According to HSE06, the (100) surface of Ti2WGe2 (space group P4/mbm) (13.2 Å film) has a work function φ of 4.38 eV.

According to PBEsol, a sheet of CrCl3 has an E_vac − E_VBM of 6.48 eV.

At the r2SCAN level, a neutral C vacancy (site 4 of 5) in TaMo2Si2C5 (space group P3m1) (40-atom cell) shows an average outward breathing displacement of the defect's nearest neighbours of -0.182 angstrom and a displacement d_max of the most displaced host atom of 0.440 angstrom.

At the PET-OMat-S (machine-learned potential) level, Zr6B2CS3 (100) (space group C2/m) (7.5 Å thick) shows a surface formation energy of 1.08 J/m2.

At the HSE06 level, Ba2LaRh (101) (space group P4/nmm) (8.0 Å thick) shows a work function φ of 2.37 eV.

According to PBEsol, W3Mo2Ni (010) (space group Amm2) (4.8 Å thick) has a work function φ of 4.42 eV.

At the LDA level, a neutral vacancy on the Rh sublattice (V_Rh) (next to 2 Ni and 10 Rh) in Rh7Ni (space group Fm-3m) (32 atoms per supercell) shows a density of electronic states g(E) within roughly 0.4 eV on either side of the Fermi level of 1.575 states/eV per atom.

At the PBEsol level, the (100) surface of ZrTa2WC4 (space group I-4m2) (6.7 Å film) shows a surface formation energy of 1.67 J/m2.